formula	space group	case	method	elastic Debye temperature [K]	measured
AlB2-type niobium diboride	P6/mmm, No. 191	-	HSE06	883.7	Debye temperature 617 K (calorimetric, low-temperature heat capacity)
Sr2CaNBi	P4/mmm, No. 123	-	GGA-PBEsol	304.0	-
V3C2	Cmcm, No. 63	-	r²SCAN	832.6	-
Cd2ZnSe2Te	I-4m2	-	AM05	178.3	-
PbSiOSe2	P2_12_12_1, No. 19	-	GGA-PBEsol	185.7	-
CaOF	C2/m, No. 12	-	GGA-PBEsol	523.2	-
RbSrSb	P63/mmc	-	GGA-PBEsol	198.0	-
ZnNiO2	Pmmm, No. 47	-	PET-OMat-S (machine-learned potential)	518.7	-
Al2SSeTe	Cm, No. 8	on the lattice of Ga2SSeTe	GGA-PBEsol	246.2	-
CdSb2	P-3m1, No. 164	-	PET-MAD-S 1.6 (machine-learned potential)	181.4	-
TaHf2Cr4Mo	Pmmm, No. 47	on the lattice of TaNb2Cr4Mo	r²SCAN	256.2	-
TlLiZnS2	I-4m2, No. 119	-	AM05	220.4	-